Calculations on the reaction Rh(acac)(cod)* + O* → Rh(CH3C(O)CHC(CH2)O)(cod)* + OH* on Rh(211) precovered with 7.9 O per nm² (1.78 nm² cell, acac: acetylacetonate, cod: 1,5-cyclooctadiene) with harmonic transition-state theory on optB88-vdW//rev-vdW-DF2 (remark: the same calculation in rev-vdW-DF2 missed its lab check on clean surfaces' barriers; the surface itself rearranges; the layer rearranges into a higher form than its reference, and a lower one may exist; the barrier may be too high, as the path starts above the reactants' lowest state; may be too fast, as any rise to the separated fragments isn't counted) yield a log₁₀(k_1/s⁻¹), forward step, per site with θ = 1 for each adsorbed reactant, T = 200 °C of -7.3, a log₁₀(k_1/s⁻¹), forward step, per site with θ = 1 for each adsorbed reactant, T = 300 °C of -3.8 and a log₁₀(k_1/s⁻¹), forward step, per site with θ = 1 for each adsorbed reactant, T = 400 °C of -1.4.

With GGA-PBEsol, we obtain for one adsorbed Nb atom on an Ir(111) substrate (unreacted adsorbed state) (remark: the same calculation in r2SCAN+rVV10 missed its lab check; the program warned about an electronic state) an energy required to remove the adatom from the surface to vacuum as a free atom of 7.79 eV.

Calculations on a C atom (in C8H19N2Ta; bonded to 2 H, N and C; one of 2 alike) of the adsorbed product of the step O-H* + O-Ta(NtBu)(NEt2)2* → (O)2Ta(NtBu)(NEt2)* + HNEt2 (earlier: Ta(NtBu)(NEt2)3 binds at O-H and loses NEt2 as HNEt2) on OH-terminated amorphous InGaZnO₄ (6.9 OH nm⁻²) (adsorbate coverage of 0.86 per nm²) with r²SCAN ΔSCF on r²SCAN+rVV10 geometries (remark: its lab check passed, but had no case like this; one small patch, and a learned potential made the glass; the surface is metastable, as it has a lower form; the product may have lower forms) yield a C 1s binding energy (referenced to the vacuum level of the adsorbate-free surface, calibrated to one measured line) of 289.84 eV.

Calculations on the band of the C-H stretch of CH bonded to three Si (one mode per cell) at the reacting site before the step Cl* + H* → HCl(g) (at neighbouring atoms of two dimers in one row (Si-Cl and C-H)) on otherwise clean Si(001)-2×1 (2.4 nm² cell) with r²SCAN+rVV10 yield an average bond length for the stretching mode of 1.101 Å and a longitudinal Cartesian force constant between the bonded atoms of 29.5 eV/Å².

Calculations on gaseous FeCp(NH2) (name: amido(cyclopentadienyl)iron) with CCSD(T)//ωB97X-D3(BJ) (remark: not checked against measurements; spin-contaminated) yield a vertical EA of 0.29 eV, an adiabatic EA of 0.50 eV and an anion vertical electron detachment energy (VEDE) of 0.66 eV.

With PW6B95-D3(BJ)//ωB97X-D3(BJ), we obtain for gaseous ReCl4I (remark: the singlet is spin-contaminated, so the true gap may be twice this; strong spin-orbit coupling is left out) a singlet–triplet energy difference (singlet minus triplet) of 27.6 kJ mol⁻¹.

With r²SCAN+rVV10, we obtain for a C atom (in CF2; bonded to 2 F, and to N of the surface) of reacted CF4 (split into CF2 (on N) and 2 × F (on Si)) on pristine (0001) facet of β-phase Si₃N₄ (adsorbate coverage of 0.67 per nm²) (remark: the surface is metastable, as it has a lower form; other products may be lower) a d(C–F) of 1.31 Å, a C–N bond length to the surface of 1.23 Å and a vertical offset Δz from the highest non-H atom of the pre-adsorption surface of 1.9 Å.

Calculations on the reaction CH3OH* → CH3O* + H* on Ru(0001) precovered with 2.0 CH2CHCHCH2 per nm² (1.02 nm² cell) with harmonic transition-state theory on RPBE//rev-vdW-DF2 (remark: any barrier to entering the layer is left out) yield a log10 of the reactive uptake coefficient at 300 °C, excluding site blocking by the layer of -9.7.